First-principles data

Within MACE-MPA-0 (machine-learned potential), Ta4VCr5 [P4/mmm] (remark: without LO-TO splitting) is found to have a top optical phonon of 276 cm-1.

Within rVV10, C22H24Te4 [P-1] (remark: doubtful) is found to have a hole mass (harmonic mean over directions) of 3.232 m_e.